First-principles data

| compound | symmetry | functional | result |
|---|---|---|---|
| Mn2O3(OH) | Pc | r2SCAN+U | bulk modulus B0 176 GPa |
| BaSrO2 | P6_3/mmc | HSEsol | computed min. direct gap 4.28 eV; volumetric mass density 5.89 g/cc; energy relative to competing phases 12 meV atom⁻¹ |
| Na2CoGeO4 | Pc | r2SCAN+U | volumetric mass density 3.75 g/cc; energy relative to competing phases -14 meV atom⁻¹ |
| Cd3Zn3(BO3)4 | R3 | r2SCANh | computed min. direct gap 3.55 eV; volumetric mass density 5.09 g/cc; energy relative to competing phases 28 meV atom⁻¹ |
| La2Ta2O7Br2 | C2/m | HSE06 | magnetic moment per atom 0.0 Bohr magnetons per atom |
| HfTi2N3Cl3 | Aea2 | HSE06 | computed bandgap 2.0 eV |
| PbHfF6 | R-3m | HSE06 | computed min. direct gap 7.23 eV; volumetric mass density 7.01 g/cc; energy relative to competing phases 80 meV atom⁻¹ |
| Tl2Te5 | C2/m | r2SCAN+rVV10 | V/N 35 Å3/atom |